DFT results

H-covered Si(001)-2×1, reaction GeH4(g) + H* → GeH3* + H2(g) (exchange with a surface group; the molecule's Ge atom gives one of its own H atoms to the leaving group, and takes the surface's) at a surface Si atom, 2.36 nm² cell by transition-state theory on r2SCAN+rVV10 (remark: not checked against measurements) => log10 of the rate in s⁻¹ per unoccupied site for gas-phase reactant at 1 Torr crossing the barrier at 400 °C -9.4, log10 of the rate in s⁻¹ per unoccupied site for gas-phase reactant at 1 Torr crossing the barrier at 600 °C -6.0, log10 of the rate in s⁻¹ per unoccupied site for gas-phase reactant at 1 Torr crossing the barrier at 800 °C -3.9, log10 of the rate in s⁻¹ per unoccupied site for gas-phase reactant at 1 Torr crossing the barrier at 1000 °C -2.3
hydroxylated (101) face of α-cristobalite (SiO2) bearing 4.9 Q³ silanols per nm², etch step (*O)3SiCl + HCl(g) → (*O)2SiCl2 + *OH (HCl breaking the Si-O back bond), simulation box with 1.63 nm² in-plane area by transition-state theory on HSE06-D3(BJ)//r2SCAN+rVV10 with a ωB97M-V cluster correction (remark: r2SCAN+rVV10 missed its lab check on barriers) => log10 of the forward rate per vacant site (s⁻¹) from the gas at a reactant partial pressure of 1 Torr and 25 °C -23.7, log10 of the forward rate per vacant site (s⁻¹) from the gas at a reactant partial pressure of 1 Torr and 250 °C -12.7, log10 of the forward rate per vacant site (s⁻¹) from the gas at a reactant partial pressure of 1 Torr and 600 °C -6.7, log₁₀[k(25 °C)/s⁻¹] for reaction from the adsorbed complex -19.1, log₁₀[k(250 °C)/s⁻¹] for reaction from the adsorbed complex -5.8, log₁₀[k(600 °C)/s⁻¹] for reaction from the adsorbed complex 1.2
H-terminated Si0.5Ge0.5(100)-(2×1) with one H per dimer atom, etch step (*GeH)(*Si)2SiF + HF(g) → (*Si)2SiF2 + *GeH2 (HF breaking the Si-Ge dimer bond), reacting Si initially bonded to F (1.62 Å), Si (2.35 Å), Si (2.36 Å) and Ge (2.46 Å), breaking the 2.46 Å bond, cell area 1.22 nm² by transition-state theory on r2SCAN+rVV10 (remark: this method missed its lab check on barriers; one random arrangement of the alloy) => log10 of the forward rate per vacant site (s⁻¹) from the gas at a reactant partial pressure of 1 Torr and 25 °C -12.8, log10 of the forward rate per vacant site (s⁻¹) from the gas at a reactant partial pressure of 1 Torr and 250 °C -5.9, log10 of the forward rate per vacant site (s⁻¹) from the gas at a reactant partial pressure of 1 Torr and 600 °C -2.1, log₁₀[k(25 °C)/s⁻¹] for reaction from the adsorbed complex -9.2, log₁₀[k(250 °C)/s⁻¹] for reaction from the adsorbed complex 0.2, log₁₀[k(600 °C)/s⁻¹] for reaction from the adsorbed complex 5.2